| crystal | space group | case | method | remark | result |
|---|---|---|---|---|---|
| D019 Fe3Ga | P63/mmc | -1% uniaxial strain along [0001] | r²SCAN | - | net magnetization 1.8 μB/atom |
| barium uranium silver sulfide (Ba2UAg2S5) | C2/m | - | optB88-vdW+U+SOC | - | net magnetization 0.2 μB/atom |
| HgLi2SiSSe3 | P1 | P1 order with 50% unlike pairs | r²SCAN | - | theoretical energy band gap 1.5 eV |
| titanium platinum germanide (TiPtGe) | P4/nmm | +0.75% biaxial strain in the (001) plane | PET-OMAD-S (machine-learned potential) | - | elastic strain energy 0.971 meV per atom; average in-plane stress (tensile positive) 1.173 GPa |
| copper tin antimonide (CuSnSb) | P3m1 | - | GGA-PBEsol | - | frequency of the lowest Γ-point optical mode (negative values denote imaginary frequencies) 92.61 cm^-1 |
| NaGaTe2 | P-4m2 | on the lattice of AgGaTe2 | r²SCAN | - | optical transition energy (median) 4.879 eV |
| iron zinc indium nitride (FeZn2InN) | P4/mmm | - | PET-OMat-S (machine-learned potential) | not the ground state | frequency of the lowest Γ-point optical mode (negative values denote imaginary frequencies) -89.15 cm^-1 |
| silver cadmium aluminum sulfide (AgCd2AlS4) | I-42m | - | GGA-PBEsol | - | E_form -0.7 eV/atom |
| hafnium zirconium molybdenum oxide (HfZrMo4O16) | C2/m | +3% uniaxial strain along [100] | r²SCAN | doubtful | me* 0.98 m₀ |
| C10H4Bi2S2 | P21/c | - | r2SCAN+D4 | - | atomic volume 14 Å3/atom |
| HfMg2GeO6 | R3 | +3.6% uniaxial strain along [0001], other dimensions held | MN12-SX | - | theoretical energy band gap 5.6 eV |
| Au3Ag4Ni2In3 | P3m1 | - | HSE06 | - | DOS near EF (about ±0.4 eV) 0.325 states/eV per atom |
| As2SSe2 | C2/m | at 1 GPa | r2SCAN+D4 | - | me* 0.16 m₀ |
| magnesium vanadium oxide (Mg3VO4) | Cmmm | - | TASK | - | maximum atom-resolved spin moment 2.672 Bohr magnetons |
| BeCd5S3Te3 | Cm | -2.4% biaxial strain in the (001) plane | r²SCAN | - | hole conductivity effective mass (directional harmonic mean) 0.348 m₀; elastic strain energy 7.341 meV per atom; average in-plane stress (tensile positive) -1.715 GPa |
| In6AuNiCoPd | Pm | - | r²SCAN | - | d_min(In–first shell) 2.677 Å; longest In–neighbour distance in the first coordination sphere 3.474 Å |
| Ge2Sn3ZnO6 | P4mm | at 0.5 GPa | DD-PBE0 | - | theoretical energy band gap 1.4 eV |
| Ba2BiBr | R-3m | - | r²SCAN | - | bulk modulus K 21 GPa |
| Al3ScGa2N4P2 | Cm | -1% biaxial strain in the (001) plane | HSE06 | - | longest Sc–neighbour distance in the first coordination sphere 2.141 Å; lattice strain Δd/d0 of the (001) planes 0.667 % |
| GaAl2BP4 | Imm2 | - | GGA-PBEsol | doubtful: the average over energy may be far from the value at the Fermi level itself, and can even change the other way | DOS near EF (about ±0.2 eV) 0.310 states/eV per atom |
| Sc2SiO5 | Pnma | - | rigid-ion Morse (force field) | without LO-TO splitting | highest Γ-point phonon frequency 1000 cm^-1 |
| barium lanthanum titanium nitride (BaLaTi2N5) | P4/mmm | +1.5% uniaxial strain along [001] | WC | - | atomic volume 14 Å3/atom |
| Zr3Sc6SO2 | C2/m | - | TASK | - | DOS near EF (about ±0.4 eV) 0.732 states/eV per atom |
| intermetallic TaRhCoCd | I-4m2 | - | BEEF-vdW | - | atomic volume 15 Å3/atom |
| Lu2ScAlO6 | C2/m | +3% uniaxial strain along [010], other dimensions held | GGA-PBEsol | - | hole conductivity effective mass (directional harmonic mean) 1.303 m₀; elastic strain energy 9.217 meV per atom; axial stress under uniaxial loading (tensile positive) 8.732 GPa |
| intermetallic TaAu2 | Immm | - | LAK | doubtful: it includes the strain energy of another functional's geometry | E_form 0.1 eV/atom |
| CuPbAsS4 | I-4 | I-4 order with 33% unlike pairs | r²SCAN | - | mass density 4.780 g/cm³; average distance from each atom to its closest neighbor 2.324 Å; cell length a 6.611 Å; length of lattice vector c 22.60 Å |
| calcium lutetium cobalt phosphide (Ca2LuCo7P3) | I-4m2 | - | MACE-MPA-0 (machine-learned potential) | - | GH 48.45 GPa; polycrystalline Young's modulus (Hill) 129.6 GPa; elastic constant C11 193.4 GPa; elastic constant C12 91.60 GPa; elastic constant C13 109.8 GPa; elastic constant C33 184.3 GPa |
| Co2Cu3Al3 | Pmmm | - | GGA-PBEsol | - | cell length a 2.910 Å; unit cell dimension b 2.945 Å; length of lattice vector c 11.08 Å; mass density 6.810 g/cm³; average distance from each atom to its closest neighbor 2.456 Å |
| strontium calcium nitride (SrCa2N2) | P-3m1 | - | r²SCAN | - | cell length a 3.984 Å; length of lattice vector c 6.756 Å; mass density 3.500 g/cm³; average distance from each atom to its closest neighbor 2.487 Å |
| C6N4 | P21/c | +1.6% biaxial strain in the (010) plane | r2SCAN+D3(BJ) | doubtful | hole conductivity effective mass (directional harmonic mean) 2.220 m₀ |
| K2PdH3Cl | Amm2 | - | HSE06 | - | mass density 2.641 g/cm³; average distance from each atom to its closest neighbor 2.072 Å; cell length a 3.939 Å; unit cell dimension b 9.215 Å; length of lattice vector c 7.730 Å; mean first-shell distance at the H site 1.617 Å |